First-principles data

MnAu3NaTe4 in P-43m, cubic / DFT (LDA) / near-EF spin polarization 43.41 % / highest spin moment of any atom 3.389 μB
Ti4S2Se5Te in P3m1, on the lattice of Hf4S2Se5Te / MS1 / calculated band gap Eg 0.0 eV
BaV4O6 in P4/mmm / DFT (r2SCAN) / density 6.032 g/cm³ / average nearest-neighbor distance 2.016 Å / a 3.915 Å / c lattice constant 7.850 Å / average distance from the V site to the atoms in its nearest-neighbour shell 1.956 Å
Th3P4-type Sm3S4 / hybrid DFT (HSE06) / total magnetic moment per atom 2.3 Bohr magnetons per atom
Al3Ga2InAs6 in P3m1, trigonal, uniaxial [11-20] strain of +0.8% / hybrid DFT (HSE06) / cell volume per atom 24 Å^3/atom
Nb2PdTe6 in C2/m, monoclinic, -4.5% uniaxial deformation along [010], cell otherwise fixed / hybrid DFT (HSE06) / calculated band gap Eg 0.0 eV
Al4InBAs6 in Cm, monoclinic, at the lattice parameters of InAl4BP6 / DFT (r2SCAN) / E_onset (α = 10 μm⁻¹) 3.155 eV / R(589 nm) 29.32 % / real refractive index (589 nm) 3.360 / k at 589 nm 0.074 / real refractive index (193 nm) 1.674 / k at 193 nm 3.033
Na3K3Zn2NiO6 in P31m / vdW-DF2 / near-EF spin polarization -34.57 % / highest spin moment of any atom 1.683 μB
V2Cu6S4TeSe3 in Cm, monoclinic, biaxial ε∥ = -0.5%, (001) plane / hybrid DFT (HSE06) / calculated band gap Eg 1.7 eV
AlCdPt6 in P4/mmm, tetragonal, at the lattice parameters of Pt6InAl / DFT-PBEsol / K0 231 GPa
Al4Cu2W3 in C2/m, monoclinic / DFT (r2SCAN) / DOS within ~0.2 eV of EF 0.592 states/eV per atom
AlIn5P3Sb3 in Amm2, orthorhombic, uniaxial [010] strain of +1.6% / DFT-PBEsol / DOS within ~0.4 eV of EF 0.371 states/eV per atom / energy relative to the unstrained structure 2.154 meV/atom / longitudinal stress in uniaxial tension (+) or compression (−) 1.810 GPa
RuRh4Ni5 in P3m1, +2.25% biaxial strain in the (0001) plane, other dimensions held / PET-OMat-S (machine-learned potential) / energy relative to the unstrained structure 19.23 meV/atom / average in-plane stress (tensile positive) 10.12 GPa
Pd4RhSc5 in P4/mmm, tetragonal, biaxial ε∥ = -2%, (100) plane / MACE-MPA-0 (machine-learned potential) / cell volume per atom 18 Å^3/atom
GeAsSe in Pnna / r2SCAN+rVV10 (remark: doubtful) / direction-averaged hole mass mh (harmonic mean) 0.767 mₑ
Lu4GeAsSe2 in P2/m, monoclinic / OFR2 / DOS within ~0.2 eV of EF 0.205 states/eV per atom
PtRhNiAl3 in P4mm / HISS+SOC / calculated band gap Eg 0.0 eV
AuYOS in Cmme, orthorhombic, biaxial ε∥ = +2%, (001) plane / DFT-PBEsol (remark: doubtful) / direction-averaged hole mass mh (harmonic mean) 0.347 mₑ
CoHfSi in Pnma, orthorhombic / DFT-PBEsol / cell volume per atom 14 Å^3/atom
In6N5As in P31m, trigonal / DFT-PBEsol / Hill shear modulus 45.18 GPa / Hill-averaged Young's modulus 119.8 GPa / single-crystal elastic constant C11 178.5 GPa / single-crystal elastic constant C12 88.07 GPa / single-crystal elastic constant C13 75.18 GPa / single-crystal elastic constant C33 199.6 GPa
HfZnO3 in R3c, rhombohedral / SevenNet-0 (machine-learned potential) / Hill shear modulus 71.75 GPa / Hill-averaged Young's modulus 190.2 GPa / single-crystal elastic constant C11 297.5 GPa / single-crystal elastic constant C12 150.5 GPa / single-crystal elastic constant C13 126.5 GPa / single-crystal elastic constant C33 247.8 GPa
Sn2CdZnCu4S8 in C2, monoclinic, biaxial ε∥ = +2%, (001) plane / DFT (r2SCAN) / energy relative to the unstrained structure 6.073 meV/atom / average in-plane stress (tensile positive) 2.485 GPa
Pt2S2SeTe in P1, triclinic, P1 chemical order, 50% hetero-pairs / rev-vdW-DF2 / cell volume per atom 21 Å^3/atom
SnPt6Co in P4/mmm, tetragonal, biaxial ε∥ = +1%, (001) plane / DFT (r2SCAN) / total magnetic moment per atom 0.5 Bohr magnetons per atom
C6H10Cl4N4Pt in P-1, triclinic, P = 1.5 GPa / HISS / calculated direct band gap 4.862 eV
Ba2MgBi2 in Cmc21, -2.4% uniaxial strain along [010], other dimensions held / DFT-PBEsol / conduction-band effective mass 0.10 mₑ
wurtzite AlN in P63mc, hexagonal, strained +3% in shear between [1-100] and [11-20] / PBEsol+D3(BJ) (remark: doubtful: the result may have an error that comes from the set-up or the analysis) / direction-averaged hole mass mh (harmonic mean) 0.690 mₑ
CaSrCsO6Cl in R3, rhombohedral / hybrid DFT (HSE06) / E_f -1.1 eV/atom
PbZnCdMgS4 in I-4, tetragonal / hybrid DFT (HSE06) / density 4.409 g/cm³ / average nearest-neighbor distance 2.459 Å / a 5.990 Å / c lattice constant 11.29 Å / Pb-site bond length averaged over the 4 nearest neighbours 2.830 Å
WSe2 in R-3m, rhombohedral / rev-vdW-DF2 / density 9.360 g/cm³ / average nearest-neighbor distance 2.563 Å / a 3.281 Å / c lattice constant 39.03 Å / W-site bond length averaged over the 6 nearest neighbours 2.563 Å [experiment: WSe2 (P63/mmc): density = 9.32 g/cm³]
InSe, sheet, uniaxial strain of +1.6% parallel to the shortest primitive vector / vdW-DF-C09 (remark: doubtful) / direction-averaged hole mass mh (harmonic mean) 4.029 mₑ
TaW4 in I4/m / DFT-PBEsol / K0 299 GPa